Computed values

W2CrTeO12 (P1), neutral O vacancy (site 10 of 12), vs. pure elements, 32 atoms/cell by HSE06 => energy of formation 1.78 eV
V2W (P-3m1) by v2-sregTM => density of states within about 0.2 eV of the Fermi energy 1.240 states/eV per atom, average electron speed at the Fermi level 3.295 10⁵ m/s
La2Pt2SbP(11-20) surface (P3m1), d_slab = 4.4 Å by PBEsol => surface formation energy 1.02 J/m2
stannite CuZn2InS4 (I-42m), (100) surface, 10.8 Å film by HSE06 => ionization potential (IP) 5.78 eV